First-principles data

| formula | symmetry | functional | remark | result | expt. |
|---|---|---|---|---|---|
| Sc2Ir3Al intermetallic | Cmmm | PBEsol | - | volume 15.2 Å^3/atom | - |
| CuFNbO3 (1 1 0) surface | P-1 | r²SCAN+rVV10 | about 1.1 eV less on a face of like energy | semilocal ionisation potential IP = E_vac − E_V 7.70 eV; electron affinity E_ea calculated with a semilocal XC functional 6.57 eV | - |
| BeP4Si2Zn | I-4 | r2SCAN | - | shear modulus G 67 GPa; Young's modulus 164 GPa | - |
| rhombohedral bismuth selenide | R-3m | r²SCAN+D4 | - | shear modulus G 19 GPa; Young's modulus 47 GPa | Bi2Se3 (R-3m): Young's modulus 58.6 GPa (thin film on sapphire, approximate value) |